Simulation summary

Calculations on the (010) surface of Zr4CN3 (C2/m) (4.9 Å film) with DFT (r2SCAN) (remark: doubtful: it includes the strain energy of another functional's geometry) yield an E_surf of 3.13 J/m2.
Calculations on the (11-20) surface of ordered AlP0.8As0.2 (R3m, #160) (7.8 Å thick) with DFT (LDA) (remark: doubtful: it includes the strain energy of another functional's geometry) yield an E_surf of 1.04 J/m2.